DFT results

DFT-PBE gives ScSi2NbO8 (I-4m2, No. 119) a Debye temperature (elastic) of 739.9 K.